{"compound": "Hf4ZrC5", "space_group": "I4/mmm", "system": "(110) surface, 9.2 Å film", "method": "HSE06", "calculated band gap [eV]": 0.0}
{"compound": "hexagonal Sc6RuP2 (10-10) surface", "space_group": "P-62m, no. 189", "system": "12.4 Å slab", "method": "HSE06", "calculated band gap [eV]": 0.0}
{"compound": "layered LiRhO2 (11-20) surface", "system": "4.6 Å slab", "method": "HSE06", "remark": "doubtful: the run may have ended in a false, metastable or unconverged electronic or spin state", "calculated band gap [eV]": 0.3}
{"compound": "Mn6CN2", "space_group": "P-31m", "method": "PBEsol", "calculated band gap [eV]": 0.0}